Computed values

time-dependent LDA gives lithium iodide (LiI<sub>2</sub>) (P4<sub>2</sub>/mnm) a main peak of electron energy loss by TDDFT of 16.5 eV.
time-dependent LDA predicts that technetium ruthenium boride (TcRu<sub>2</sub>B<sub>5</sub>) (P-6m2) has a main peak of electron energy loss by TDDFT of 27.4 eV.
time-dependent r²SCAN gives SrLi<sub>2</sub>SiS<sub>4</sub> (I-42m) a main peak of electron energy loss by TDDFT of 17.7 eV.
time-dependent r²SCAN gives tungsten boride (W<sub>2</sub>B<sub>7</sub>) (P6<sub>3</sub>/mmc) a main peak of electron energy loss by TDDFT of 26.2 eV.